Computed values

- TiZrI₄, free-standing 2D crystal: HISS (remark: doubtful: the cells may be in different spin or electronic states, so their differences needn't come from the stated change) calculated widest gap near the Fermi level 0.517 eV
- La3N2S (space group P-3m1), (11-20) surface, 3.8 Å film: HSE06 hybrid DFT density of states within about 0.2 eV of the Fermi level 0.514 states/eV per atom
- SnAl₃Nb₁₂ (space group Pmmm): r2SCAN meta-GGA lattice constant a 5.217 Å, lattice constant b 5.233 Å, lattice constant c 10.39 Å
- Zr4CoP (space group P4/mcc): MN15-L density of states within about 0.4 eV of the Fermi level 0.948 states/eV per atom
- Cu2SiO3 (space group Cmc21), Ga substituting for Si, 1 in 6: DFT-LDA (remark: doubtful: it includes the strain energy of another functional's geometry) substitution energy 3.52 eV
- Mo₂STe₃ (space group C2/m), free-standing 2D crystal, 3 layers: HSE06 hybrid DFT (remark: doubtful) ionization potential 5.21 eV
- NbTaCr₂C₄ (space group R3̄m), W_Nb, 1 in 4: AM05 density of states within about 0.4 eV of the Fermi level 0.606 states/eV per atom, spin polarisation near the Fermi level 34.40 %, largest spin moment on one atom 1.723 μB
- Al₂NbHf₃C₂ (space group P3m1), (112̄0) surface plane, 4.8 Å film: r2SCAN meta-GGA surface energy 2.46 J/m²
- Zr5C2N3 (space group I4/mmm): r2SCAN meta-GGA lattice constant a 3.279 Å, lattice constant c 23.21 Å, density 6.951 g/cm³, mean distance to the nearest neighbour 2.286 Å, shortest distance between two atoms 2.265 Å
- Nb₄Ti (space group C2/m), (100) surface plane, 13.4 Å film: r2SCAN meta-GGA work function 3.62 eV
- Ge3Se2Te (space group P21/m), (010) surface, 8.1 Å film: r2SCAN meta-GGA ionization potential 4.82 eV
- MgBa₈ (space group I4/mmm), (101) surface plane, 9.0 Å film: DFT (PBEsol) density of states within about 0.2 eV of the Fermi level 1.726 states/eV per atom
- Zn₄CdS₅ (space group Imm2): SOGGA hole mass (harmonic mean over directions) 0.387 m_e
- Al₄NiLa₂Ge₂ (space group I4/mmm): HSE06 hybrid DFT calculated band gap 0.00 eV
- Mg4Pt2PdAu (space group R-3m): PET-OMat-S (machine-learned potential) lowest optical phonon at the zone centre (negative if imaginary) 61.88 cm⁻¹
- GaCuAu₂Sc₄ (space group R3̄m): DFT (PBEsol) elastic constant C33 181.1 GPa, elastic constant C44 36.58 GPa, Poisson's ratio (Hill average) 0.331, longitudinal speed of sound in a polycrystal 4.444 km/s, transverse speed of sound in a polycrystal 2.235 km/s, elastic Debye temperature 283.3 K
- InIr₂Zr (space group P4/mmm), Hf_Zr, 1 in 8: HSEsol density of states within about 0.4 eV of the Fermi level 0.267 states/eV per atom
- NbHfLaN₃ (space group P2₁/m): HSE06 hybrid DFT density of states within about 0.4 eV of the Fermi level 0.247 states/eV per atom
- GeCu2O4 (space group C2/c), Au substituting for Cu, 1 in 8: SCAN+rVV10 (remark: doubtful: it includes the strain energy of another functional's geometry) substitution energy 2.91 eV
- W₃TaS₂Se₆ (space group Pmm2), V_W[0] (site 2 of 3), 24-atom cell, from the pure elements: rVV10 formation energy 3.65 eV
- Rh3Co7 (space group Amm2): GAM net magnetic moment 1.54 μB per atom
- Ti3V2C5 (space group C2/m): PET-OMAD-S (machine-learned potential) volume 9.4 Å³ per atom
- CuAg₃ (space group P4/nmm): EAM (force field) volume 15.7 Å³ per atom
- FeLa₂LiO₆ (space group R3̄), Ga_Fe, 1 in 4: r²SCAN+rVV10 (remark: not the ground state) calculated widest gap near the Fermi level 1.128 eV, calculated gap between filled and empty levels 0.000 eV
- Ti₆C₅F (space group C2/m), O_C (site 2 of 3), 1 in 20: DFT (PBEsol) density of states within about 0.4 eV of the Fermi level 0.333 states/eV per atom
- Ag₂H₂F₅ (space group Immm), (100) surface plane, 7.1 Å film: OFR2 electron affinity 6.42 eV
- Ti2Rh2ZnCu (space group C2/m): rMS-RPBEl (remark: doubtful: it includes the strain energy of another functional's geometry) formation energy -0.54 eV per atom
- Pt₂Ta₃ZrGe₄ (space group Cm): r2SCAN meta-GGA (remark: doubtful: the cell and its end members may not have kept one structure) energy of mixing from Zr2PtGe2 and Ta2PtGe2 in the C2/m structure 15.71 meV/atom
- RuCs₄O₄ (space group C2/m): DFT (PBEsol) net magnetic moment 0.22 μB per atom
- VCsN₂ (space group Fd3̄m), v_V[0], 32-atom cell, from the pure elements: r2SCAN meta-GGA formation energy 12.01 eV
- YSc2Al3N6 (space group P-3m1), P substituting for N (next to 6 Al), 1 in 24: PET-OMat-S (machine-learned potential) (remark: doubtful: the cell isn't fully relaxed) substitution energy 2.48 eV
- AlGaP₂ (space group R3̄m), (112̄0) surface plane, 9.6 Å film: DFT (PBEsol) surface energy 0.97 J/m²